Calculated properties

AgP2 [P2_1/c, No. 14], neutral H interstitial, 24-atom cell by GGA-PBEsol → maximum host-atom displacement Δr_max 0.258 Å